Computed values

With PBE0@PBE, we obtain for ordered RbBr<sub>0.5</sub>Cl<sub>0.5</sub> (P4/mmm) a calculated band gap of 6.45 eV.
With PET-OMAD-S (machine-learned potential), we obtain for Zn5Se4Te (I-4m2) a volume of 23.5 Å³/atom.
Calculations on LiBaGaP2 (I-4m2) (+2% uniaxial strain along [001]) with WC yield a calculated smallest direct gap of 0.554 eV.
With HSE06@PBE, we obtain for Hf2S3Se (Cm) a calculated smallest direct gap of 0.855 eV.